Calculated properties

| compound | case | method | remark | result |
|---|---|---|---|---|
| gaseous P(NMe2) | name: (dimethylamido)phosphorus | G0W0@ωB97X-D3(BJ)//ωB97X-D3(BJ) | not checked against measurements | binding energy of occupied level 10 (counted from the highest, with levels of like energy grouped) 22.0 eV; binding energy of occupied level 11 (counted from the highest, with levels of like energy grouped) 23.6 eV; binding energy of occupied level 12 (counted from the highest, with levels of like energy grouped) 28.7 eV |
| gaseous C3F6 | name: hexafluoropropene | G0W0@ωB97X-D3(BJ)//ωB97X-D3(BJ) | not checked against measurements | binding energy of occupied level 10 (counted from the highest, with levels of like energy grouped) 20.7 eV; binding energy of occupied level 11 (counted from the highest, with levels of like energy grouped) 21.2 eV; binding energy of occupied level 12 (counted from the highest, with levels of like energy grouped) 21.5 eV; binding energy of occupied level 13 (counted from the highest, with levels of like energy grouped) 22.7 eV; binding energy of occupied level 14 (counted from the highest, with levels of like energy grouped) 24.6 eV; binding energy of occupied level 15 (counted from the highest, with levels of like energy grouped) 27.1 eV |
| gaseous GeMe3(SiMe3) | name: trimethyl(trimethylsilyl)germane | G0W0@ωB97X-D3(BJ)//ωB97X-D3(BJ) | not checked against measurements | binding energy of occupied level 10 (counted from the highest, with levels of like energy grouped) 21.9 eV; binding energy of occupied level 11 (counted from the highest, with levels of like energy grouped) 22.7 eV |
| gaseous SiF3(SH) | name: trifluoro(sulfanyl)silane | G0W0@ωB97X-D3(BJ)//ωB97X-D3(BJ) | not checked against measurements | binding energy of occupied level 10 (counted from the highest, with levels of like energy grouped) 20.4 eV; binding energy of occupied level 11 (counted from the highest, with levels of like energy grouped) 24.1 eV; binding energy of occupied level 12 (counted from the highest, with levels of like energy grouped) 38.1 eV; binding energy of occupied level 13 (counted from the highest, with levels of like energy grouped) 38.9 eV |